Tl$_2$ReCl$_6$ [Fm$\bar{3}$m], substitutional zinc on the thallium site, 1 in 8 by hybrid DFT (HSE06) (remark: not the ground state; doubtful: it includes the strain energy of another functional's geometry) -> substitution energy 2.50 eV
TiAu$_2$Cu [P4/mmm] by PBEsol+DMFT -> calculated band gap 0.00 eV
BaCoTaO5 [C2/c], neutral Ba vacancy, 32-atom cell by PBE0 -> calculated widest gap near the Fermi level 2.891 eV, calculated gap between filled and empty levels 2.891 eV, net spin moment of the cell 18 μB, largest spin moment on one atom 3.162 μB
FeCuO$_3$(0001) surface [R$\bar{3}$], 18.2 Å film by LDA+U (remark: not the ground state; doubtful: it includes the strain energy of another functional's geometry) -> surface energy 1.15 J/m2